We ran r2SCAN+D4 on the (11$\bar{2}$0) face of ordered Mg$_{0.75}$Zn$_{0.25}$O [P3m1] (film thickness 8.2 Å) (remark: doubtful: it includes the strain energy of another functional's geometry) and found that its surface energy per unit area is 1.48 J/m².
We ran DFT-PBE on the (0001) surface of η-TiNi3 [P63/mmc] (14.6 Å film) and found that its surface energy per unit area is 2.10 J/m².
When the (10$\bar{1}$0) face of TiCrAlC [P$\bar{3}$m1] (film thickness 10.3 Å) is calculated with DFT-PBEsol (remark: doubtful: it includes the strain energy of another functional's geometry), the surface energy per unit area is 3.05 J/m².
We ran SevenNet-0 (machine-learned potential) on the (1 0 0) face of orthorhombic magnesium germanium nitride (film thickness 8.2 Å) and found that its surface energy per unit area is 1.55 J/m².
We ran DFT (LDA) on the (11$\bar{2}$0) face of Pb$_2$CGe [R3m] (film thickness 6.6 Å) (remark: doubtful: it includes the strain energy of another functional's geometry) and found that its surface energy per unit area is 1.05 J/m².
We ran DFT-PBE on the (1 1 1) face of L12 AlCu$_3$ (film thickness 8.5 Å) and found that its surface energy per unit area is 1.24 J/m².
We ran DFT-PBE on the (110) surface of FeAl [Pm-3m] (10.1 Å film) (remark: doubtful: it includes the strain energy of another functional's geometry) and found that its surface energy per unit area is 1.91 J/m².
When the (1 1 0) face of Ti$_2$RuCu [P4/mmm] (film thickness 4.3 Å) is calculated with MACE-MPA-0 (machine-learned potential), the surface energy per unit area is 1.83 J/m².
When the (110) surface of MnNi4 [I4/mmm] (5.1 Å film) is calculated with vdW-DF (remark: doubtful: it includes the strain energy of another functional's geometry), the surface energy per unit area is 2.54 J/m².
When the (1 1 0) face of TiTaSi$_4$ [F222] (film thickness 8.3 Å) is calculated with DFT-r2SCAN, the surface energy per unit area is 2.55 J/m².
We ran DFT-PBE on the (10$\bar{1}$0) face of ZrRe$_2$ [P6$_3$/mmc] (film thickness 4.6 Å) and found that its surface energy per unit area is 2.90 J/m².
When the (0 1 0) face of ferroelectric orthorhombic zirconium oxide (film thickness 5.1 Å) is calculated with rigid-ion Morse (force field), the surface energy per unit area is 2.71 J/m². As measured, ZrO2 (phase not stated) has a mean surface energy of 0.6 J/m².
We ran DFT-PBE on the (11-20) surface of TaWN2 [P-6m2] (8.7 Å film) and found that its surface energy per unit area is 2.05 J/m².
We ran WC on the (1 0 0) face of PtNiGeSi [Pmn2$_1$] (film thickness 5.4 Å) (remark: doubtful: it includes the strain energy of another functional's geometry) and found that its surface energy per unit area is 1.76 J/m².
When the (0001) face of C40 tantalum digermanide (film thickness 6.7 Å) is calculated with DFT-PBEsol, the surface energy per unit area is 2.07 J/m².
We ran vdW-DF-cx on the (0 0 1) face of CsGaS$_2$-mC16 [C2/c] (film thickness 11.0 Å) (remark: doubtful: it includes the strain energy of another functional's geometry) and found that its surface energy per unit area is 0.48 J/m².
We ran RPBE on the (0 0 1) face of Ti$_3$CN$_2$ [I4/mmm] (film thickness 6.4 Å) (remark: doubtful: it includes the strain energy of another functional's geometry) and found that its surface energy per unit area is 0.81 J/m².
When the (10$\bar{1}$0) face of SiC (carborundum) [P6$_3$/mmc] (film thickness 9.9 Å) is calculated with MACE-MPA-0 (machine-learned potential), the surface energy per unit area is 1.65 J/m². Experimentally, SiC (phase not stated) has a mean surface energy of 2.8 J/m² (ceramic).
When the (110) surface of β-HgS [F-43m] (6.2 Å film) is calculated with Stillinger-Weber (force field), the surface energy per unit area is 0.66 J/m².
We ran MACE-MPA-0 (machine-learned potential) on the (0 1 0) face of Hf$_2$WTiC$_4$ [C2/m] (film thickness 7.9 Å) and found that its surface energy per unit area is 2.97 J/m².
We ran DFT-r2SCAN on the (1 1 0) face of zinc-blende indium(III) nitride (film thickness 8.8 Å) and found that its surface energy per unit area is 1.53 J/m².
When the (101) surface of CuO [P42/mmc] (5.1 Å film) is calculated with SevenNet-0 (machine-learned potential), the surface energy per unit area is 0.52 J/m².
When the (010) surface of Ni3Sn3Bi [Cm] (6.1 Å film) is calculated with r2SCAN+rVV10 (remark: doubtful: it includes the strain energy of another functional's geometry), the surface energy per unit area is 1.23 J/m².
We ran PET-MAD-S 1.6 (machine-learned potential) on the (1 1 0) face of MnP-type molybdenum monoarsenide (film thickness 8.9 Å) and found that its surface energy per unit area is 1.98 J/m².